First-principles data

Compound & Symmetry & Theory & Remark & Result \\
\hline
CaIrIn$_2$ & #63 & r2SCAN & - & volume 22.4 Å³/atom \\
Pd$_4$Au & #71 & r2SCAN & the magnetic order is undecided & magnetic moment 0.26 μB/atom \\
Ruddlesden-Popper strontium orthotitanate & #139 & an optimally tuned hybrid (PBE-based) & - & tuned share of exact exchange at short range 23.1 %; spread of the Wannier function that it's tuned on 1.34 Å² \\
Ta$_2$PdSe$_5$ & #63 & r²SCAN+rVV10 & - & formation energy -0.79 eV/atom \\
CuPt7N16 & R-3 & r2SCAN & - & shear modulus 175 GPa; Young's modulus 436 GPa \\
A15 Nb$_3$Os(221) & #223 & PBEsol & - & work function 3.88 eV \\
Ga$_2$Hf$_5$N$_3$ & #166 & PBEsol & - & formation energy -1.35 eV/atom \\
Pd$_6$Al$_5$ & #71 & r2SCAN & - & density 7.88 g/cm³; energy above competing phases 75 meV/atom; cohesive energy 4.69 eV/atom; states at Fermi level 0.33 per eV per atom \\